Simulation summary

According to LAK on r2SCAN geometries, an In atom (neighbours O at 2.03, 2.08 and 2.13 Å; nearest metal Zn at 2.66 Å; 3.22 Å from the defect) with the most spin in its sphere at an O vacancy holding one H (charge 0; as H on metal; the missing O was bonded to 3 Zn; nearest metals Zn at 1.6 Å, Zn at 1.7 Å, Zn at 2.8 Å, Zn at 3.1 Å and In at 3.2 Å) in amorphous InZnO_x (In/Zn = 1/2) (remark: a learned potential made the glass; this form is never the stable one in HSE06) has an integrated s spin density within the atom's PAW sphere of 0.062 electrons, a p-orbital spin population in the atom's PAW sphere of 0.092 electrons and a d-orbital spin population in the atom's PAW sphere of 0.011 electrons.
At the r²SCAN level, a Ga atom (neighbours O at 1.81, 1.86, 1.87 and 1.89 Å; nearest metal Ga at 2.93 Å; 4.45 Å from the defect) at an O vacancy (charge +1; the missing O was bonded to 3 Ga; nearest metals Ga at 1.7 Å, Ga at 1.7 Å, Ga at 2.5 Å, Ga at 3.1 Å and Ga at 3.1 Å) in glassy Ga₂O₃ (remark: a learned potential made the glass; this form is never the stable one in HSE06) shows an integrated s spin density within the atom's PAW sphere of 0.003 electrons, a p-orbital spin population in the atom's PAW sphere of 0.002 electrons and a d-orbital spin population in the atom's PAW sphere of 0.000 electrons.
At the r²SCAN level, an In atom (neighbours O at 2.09, 2.10, 2.16, 2.19 and 2.23 Å; nearest metal In at 3.12 Å; 4.32 Å from the defect) at an O vacancy (charge +1; the missing O was bonded to 3 In; nearest metals In at 1.8 Å, In at 2.1 Å, In at 2.3 Å, In at 3.1 Å and Ga at 3.3 Å) in a-InGaZnO (In:Ga:Zn = 2:1:1) (remark: a learned potential made the glass; it may ionize in a larger cell; this form is never the stable one in HSE06) shows an integrated s spin density within the atom's PAW sphere of 0.006 electrons, a p-orbital spin population in the atom's PAW sphere of 0.002 electrons and a d-orbital spin population in the atom's PAW sphere of 0.000 electrons.
At the LAK on r2SCAN geometries level, a Ga atom (neighbours O at 1.80, 1.87, 1.87 and 1.90 Å; nearest metal In at 3.03 Å; 4.41 Å from the defect) at an O vacancy (charge +1; the missing O was bonded to 2 Ga and 1 Zn; nearest metals Ga at 1.1 Å, Zn at 2.1 Å, Ga at 2.8 Å, Ga at 3.0 Å and Ga at 3.2 Å) in glassy InGaZnO₄ (remark: a learned potential made the glass; this form is never the stable one in HSE06) shows an integrated s spin density within the atom's PAW sphere of 0.003 electrons, a p-orbital spin population in the atom's PAW sphere of 0.003 electrons and a d-orbital spin population in the atom's PAW sphere of 0.001 electrons.
At the LAK on r2SCAN geometries level, an H atom (neighbours Ga at 1.55 Å (which has 3 O), Ga at 2.00 Å (4 O); nearest O at 2.24 and 2.72 Å) at an O vacancy holding one H (charge 0; as H on metal; the missing O was bonded to 3 Ga; nearest metals Ga at 1.9 Å, Ga at 1.9 Å, Ga at 2.5 Å, Ga at 3.3 Å and Ga at 3.3 Å) in amorphous In-Ga-Zn oxide (In:Ga:Zn = 1:3:2) (remark: a learned potential made the glass; this form is never the stable one in HSE06) shows an integrated s spin density within the atom's PAW sphere of 0.001 electrons.
At the LAK on r2SCAN geometries level, an O atom (neighbours Ga at 1.84 Å (which has 3 O), Ga at 1.93 Å (5 O), Ga at 1.97 Å (4 O); 1.97 Å from the defect) at an O vacancy holding one H (charge 0; as H on metal; the missing O was bonded to 3 Ga; nearest metals Ga at 1.8 Å, Ga at 1.9 Å, Ga at 2.3 Å, Zn at 3.1 Å and Zn at 3.2 Å) in amorphous Ga-Zn oxide (Ga:Zn = 1:1) (remark: a learned potential made the glass; this form is never the stable one in HSE06) shows an integrated s spin density within the atom's PAW sphere of 0.011 electrons and a p-orbital spin population in the atom's PAW sphere of 0.133 electrons.
According to LAK on r2SCAN geometries, an O atom (neighbours Zn at 1.92 Å (which has 4 O), Zn at 1.97 Å (4 O), In at 2.09 Å (5 O), Zn at 2.19 Å (5 O); 2.55 Å from the defect) at interstitial H (charge 0; as H on metal; nearest metals Zn at 1.7 Å, Zn at 1.8 Å, In at 2.4 Å, Zn at 3.2 Å and In at 3.3 Å) in amorphous InZnO_x (In/Zn = 1/1) (remark: a learned potential made the glass; the structure isn't a minimum in HSE06; this form is never the stable one in HSE06) has an integrated s spin density within the atom's PAW sphere of 0.003 electrons and a p-orbital spin population in the atom's PAW sphere of 0.139 electrons.
At the LAK on r2SCAN geometries level, a Zn atom (neighbours O at 1.92, 1.95, 2.00 and 2.12 Å; nearest metal Zn at 2.77 Å; 5.04 Å from the defect) at an O vacancy (charge +1; the missing O was bonded to 1 Ga and 3 Zn; nearest metals Ga at 2.0 Å, Zn at 2.1 Å, Zn at 2.3 Å, Zn at 2.4 Å and Zn at 3.5 Å) in amorphous GaZnO_x (Ga/Zn = 1/2) (remark: a learned potential made the glass; this form is never the stable one in HSE06) shows an integrated s spin density within the atom's PAW sphere of 0.004 electrons, a p-orbital spin population in the atom's PAW sphere of 0.003 electrons and a d-orbital spin population in the atom's PAW sphere of 0.002 electrons.
According to r²SCAN, an O atom (neighbours Zn at 2.02 Å (which has 4 O), In at 2.20 Å (5 O), In at 2.26 Å (4 O), In at 2.28 Å (6 O); 2.2 Å from the defect) at an O vacancy (charge +1; the missing O was bonded to 3 In and 1 Ga; nearest metals In at 1.6 Å, Ga at 2.0 Å, In at 2.5 Å, In at 2.7 Å and Zn at 3.3 Å) in a-InGaZnO (In:Ga:Zn = 3:2:1) (remark: a learned potential made the glass; it may ionize in a larger cell; this form is never the stable one in HSE06) has an integrated s spin density within the atom's PAW sphere of 0.009 electrons and a p-orbital spin population in the atom's PAW sphere of 0.015 electrons.
According to LAK on r2SCAN geometries, an In atom (neighbours O at 2.14, 2.15, 2.16, 2.18, 2.39 and 2.46 Å; H at 2.13 Å; nearest metal Zn at 2.99 Å; 2.13 Å from the defect) at interstitial H (charge 0; as H on metal; nearest metals Zn at 1.7 Å, Zn at 1.9 Å, In at 2.1 Å, In at 2.7 Å and Zn at 3.1 Å) in amorphous InZnO_x (In/Zn = 1/3) (remark: a learned potential made the glass; the structure isn't a minimum in HSE06; this form is never the stable one in HSE06) has an integrated s spin density within the atom's PAW sphere of -0.004 electrons, a p-orbital spin population in the atom's PAW sphere of 0.003 electrons and a d-orbital spin population in the atom's PAW sphere of 0.007 electrons.
At the LAK on r2SCAN geometries level, an In atom (neighbours O at 2.05, 2.14, 2.39 and 2.49 Å; nearest metal Ga at 3.24 Å; 2.65 Å from the defect) with the most spin in its sphere at an O vacancy holding one H (charge 0; as H on metal; the missing O was bonded to 2 In and 1 Ga; nearest metals Ga at 1.8 Å, In at 2.3 Å, In at 2.6 Å, In at 3.7 Å and In at 3.7 Å) in amorphous In-Ga oxide (In:Ga = 1:1) (remark: a learned potential made the glass; it may ionize in a larger cell; this form is never the stable one in HSE06) shows an integrated s spin density within the atom's PAW sphere of 0.243 electrons, a p-orbital spin population in the atom's PAW sphere of 0.065 electrons and a d-orbital spin population in the atom's PAW sphere of -0.006 electrons.
At the LAK on r2SCAN geometries level, an In atom (neighbours O at 2.17, 2.19, 2.21, 2.29, 2.29 and 2.34 Å; nearest metal Ga at 3.18 Å; 2.3 Å from the defect) at an O vacancy holding one H (charge 0; as H on metal; the missing O was bonded to 1 In, 2 Ga and 1 Zn; nearest metals Ga at 1.8 Å, Zn at 2.1 Å, In at 2.3 Å, Ga at 2.5 Å and Ga at 3.5 Å) in a-InGaZnO (In:Ga:Zn = 1:4:1) (remark: a learned potential made the glass; it may ionize in a larger cell; this form is never the stable one in HSE06) shows an integrated s spin density within the atom's PAW sphere of 0.008 electrons, a p-orbital spin population in the atom's PAW sphere of 0.002 electrons and a d-orbital spin population in the atom's PAW sphere of 0.000 electrons.
According to LAK on r2SCAN geometries, a Ga atom (neighbours O at 1.85, 1.85 and 1.89 Å; nearest metal Zn at 2.61 Å; 2.51 Å from the defect) with the most spin in its sphere at an O vacancy holding one H (charge 0; as H on metal; the missing O was bonded to 2 Ga and 1 Zn; nearest metals Ga at 1.9 Å, Ga at 2.0 Å, Ga at 2.5 Å, Zn at 2.5 Å and Zn at 3.1 Å) in amorphous GaZnO_x (Ga/Zn = 1/5) (remark: a learned potential made the glass; this form is never the stable one in HSE06) has an integrated s spin density within the atom's PAW sphere of 0.099 electrons, a p-orbital spin population in the atom's PAW sphere of 0.114 electrons and a d-orbital spin population in the atom's PAW sphere of 0.004 electrons.
At the r²SCAN level, an O atom (neighbours Zn at 1.83 Å (which has 2 O), Zn at 1.92 Å (4 O), Zn at 2.00 Å (4 O), Zn at 2.48 Å (4 O); 4.19 Å from the defect) at an O vacancy holding one H (charge 0; as H on metal; the missing O was bonded to 2 Ga and 1 Zn; nearest metals Ga at 1.8 Å, Zn at 2.0 Å, Ga at 2.4 Å, Zn at 2.5 Å and Zn at 3.1 Å) in a-InGaZnO (In:Ga:Zn = 1:3:6) (remark: a learned potential made the glass; it may ionize in a larger cell; this form is never the stable one in HSE06) shows an integrated s spin density within the atom's PAW sphere of 0.006 electrons and a p-orbital spin population in the atom's PAW sphere of 0.054 electrons.
According to LAK on r2SCAN geometries, an O atom (neighbours Ga at 1.83 Å (which has 3 O), Ga at 1.89 Å (5 O), Zn at 1.92 Å (4 O); 3.25 Å from the defect) at an O vacancy holding one H (charge 0; as H on metal; the missing O was bonded to 3 Ga; nearest metals Ga at 1.6 Å, Ga at 1.8 Å, Ga at 2.0 Å, Ga at 3.5 Å and Ga at 3.5 Å) in amorphous Ga-Zn oxide (Ga:Zn = 5:1) (remark: a learned potential made the glass; the structure isn't a minimum in HSE06; this form is never the stable one in HSE06) has an integrated s spin density within the atom's PAW sphere of 0.003 electrons and a p-orbital spin population in the atom's PAW sphere of 0.054 electrons.
According to HSE06 on r2SCAN geometries, an In atom (neighbours O at 2.08, 2.08, 2.20, 2.23, 2.29 and 2.50 Å; nearest metal Ga at 3.03 Å; 3.99 Å from the defect) at interstitial H (charge 0; as H on metal; nearest metals Zn at 1.8 Å, Ga at 2.2 Å, In at 2.5 Å, Ga at 3.2 Å and Ga at 3.4 Å) in amorphous In-Ga-Zn oxide (In:Ga:Zn = 2:3:1) (remark: a learned potential made the glass; the structure isn't a minimum in HSE06; this form is never the stable one in HSE06) has an integrated s spin density within the atom's PAW sphere of -0.001 electrons, a p-orbital spin population in the atom's PAW sphere of 0.002 electrons and a d-orbital spin population in the atom's PAW sphere of 0.004 electrons.
According to r²SCAN, an In atom (neighbours O at 2.12, 2.18, 2.23, 2.24 and 2.32 Å; nearest metal Ga at 3.39 Å; 2.28 Å from the defect) at an O vacancy (charge +1; the missing O was bonded to 1 In and 2 Ga; nearest metals Ga at 1.8 Å, Ga at 2.1 Å, In at 2.3 Å, In at 3.1 Å and In at 3.5 Å) in amorphous InGaO_x (In/Ga = 2/1) (remark: a learned potential made the glass; it may ionize in a larger cell; this form is never the stable one in HSE06) has an integrated s spin density within the atom's PAW sphere of 0.029 electrons, a p-orbital spin population in the atom's PAW sphere of 0.014 electrons and a d-orbital spin population in the atom's PAW sphere of 0.005 electrons.
According to LAK on r2SCAN geometries, an O atom (neighbours Ga at 1.84 Å (which has 4 O), Ga at 1.93 Å (4 O), Ga at 1.95 Å (4 O); 2.48 Å from the defect) at an O vacancy (charge +1; the missing O was bonded to 1 In and 2 Ga; nearest metals In at 1.9 Å, Ga at 1.9 Å, Ga at 2.3 Å, Ga at 3.1 Å and Ga at 3.7 Å) in amorphous InGaO_x (In/Ga = 1/2) (remark: a learned potential made the glass; this form is never the stable one in HSE06) has an integrated s spin density within the atom's PAW sphere of 0.009 electrons and a p-orbital spin population in the atom's PAW sphere of 0.046 electrons.
According to r²SCAN, an O atom (neighbours Ga at 1.85 Å (which has 3 O), Zn at 2.02 Å (4 O), In at 2.14 Å (5 O); 2.65 Å from the defect) at an O vacancy (charge +1; the missing O was bonded to 2 Ga and 1 Zn; nearest metals Ga at 1.7 Å, Ga at 2.2 Å, Ga at 3.1 Å, Zn at 3.3 Å and Zn at 3.4 Å) in a-InGaZnO (In:Ga:Zn = 1:1:2) (remark: a learned potential made the glass; this form is never the stable one in HSE06) has an integrated s spin density within the atom's PAW sphere of 0.005 electrons and a p-orbital spin population in the atom's PAW sphere of 0.033 electrons.
According to LAK on r2SCAN geometries, an In atom (neighbours O at 2.09, 2.11, 2.13, 2.16 and 2.19 Å; nearest metal Zn at 3.03 Å; 4.77 Å from the defect) at an O vacancy (charge +1; the missing O was bonded to 2 Ga and 1 Zn; nearest metals Ga at 1.7 Å, Zn at 2.0 Å, Ga at 2.3 Å, Zn at 3.0 Å and In at 3.1 Å) in a-InGaZnO (In:Ga:Zn = 2:1:2) (remark: a learned potential made the glass; it may ionize in a larger cell; this form is never the stable one in HSE06) has an integrated s spin density within the atom's PAW sphere of 0.006 electrons, a p-orbital spin population in the atom's PAW sphere of 0.003 electrons and a d-orbital spin population in the atom's PAW sphere of 0.001 electrons.
According to HSE06 on r2SCAN geometries, an In atom (neighbours O at 2.03, 2.06, 2.10 and 2.14 Å; nearest metal Ga at 3.41 Å; 4.33 Å from the defect) at an O vacancy (charge +1; the missing O was bonded to 4 In; nearest metals In at 1.8 Å, In at 2.1 Å, In at 2.2 Å, In at 2.6 Å and In at 3.6 Å) in a-InGaZnO (In:Ga:Zn = 4:1:1) (remark: a learned potential made the glass; this form is never the stable one in HSE06) has an integrated s spin density within the atom's PAW sphere of 0.003 electrons, a p-orbital spin population in the atom's PAW sphere of 0.001 electrons and a d-orbital spin population in the atom's PAW sphere of 0.000 electrons.
According to r²SCAN, an In atom (neighbours O at 2.06, 2.07, 2.10, 2.10 and 2.33 Å; H at 2.29 Å; nearest metal Zn at 3.19 Å; 2.17 Å from the defect) at an O vacancy holding two H (charge +1; as two H on metals; the missing O was bonded to 3 In and 1 Zn; nearest metals In at 2.2 Å, In at 2.2 Å, In at 2.5 Å, Zn at 2.6 Å and In at 3.3 Å) in amorphous InZnO_x (In/Zn = 2/1) (remark: a learned potential made the glass; the structure isn't a minimum in HSE06; this form is never the stable one in HSE06) has an integrated s spin density within the atom's PAW sphere of -0.003 electrons, a p-orbital spin population in the atom's PAW sphere of -0.002 electrons and a d-orbital spin population in the atom's PAW sphere of 0.007 electrons.
According to r²SCAN, an In atom (neighbours O at 2.05, 2.12, 2.22 and 2.34 Å; nearest metal In at 3.24 Å; 3.77 Å from the defect) with the most spin in its sphere at an O vacancy holding one H (charge 0; as H on metal; the missing O was bonded to 3 In and 1 Zn; nearest metals Zn at 2.1 Å, In at 2.1 Å, In at 2.2 Å, In at 2.4 Å and In at 3.4 Å) in amorphous In-Zn oxide (In:Zn = 5:1) (remark: a learned potential made the glass; it may ionize in a larger cell; this form is never the stable one in HSE06) has an integrated s spin density within the atom's PAW sphere of 0.133 electrons, a p-orbital spin population in the atom's PAW sphere of 0.087 electrons and a d-orbital spin population in the atom's PAW sphere of 0.000 electrons.
At the r²SCAN level, a Zn atom (neighbours O at 1.91, 1.94, 1.97 and 2.02 Å; nearest metal Ga at 2.97 Å; 4.32 Å from the defect) at an O vacancy (charge +1; the missing O was bonded to 2 Ga and 1 Zn; nearest metals Ga at 1.8 Å, Zn at 2.4 Å, Ga at 3.0 Å, Ga at 3.1 Å and Ga at 3.2 Å) in amorphous GaZnO_x (Ga/Zn = 2/1) (remark: a learned potential made the glass; this form is never the stable one in HSE06) shows an integrated s spin density within the atom's PAW sphere of 0.002 electrons, a p-orbital spin population in the atom's PAW sphere of 0.002 electrons and a d-orbital spin population in the atom's PAW sphere of 0.002 electrons.
At the r²SCAN level, an O atom (neighbours Ga at 1.93 Å (which has 3 O), Ga at 1.93 Å (4 O), Zn at 2.00 Å (5 O), Zn at 2.12 Å (4 O); 2.09 Å from the defect) at an O vacancy (charge +1; the missing O was bonded to 2 Ga and 1 Zn; nearest metals Ga at 1.6 Å, Zn at 1.8 Å, Ga at 2.0 Å, Ga at 3.3 Å and Ga at 3.4 Å) in amorphous In-Ga-Zn oxide (In:Ga:Zn = 1:1:4) (remark: a learned potential made the glass; it may ionize in a larger cell; this form is never the stable one in HSE06) shows an integrated s spin density within the atom's PAW sphere of 0.007 electrons and a p-orbital spin population in the atom's PAW sphere of 0.030 electrons.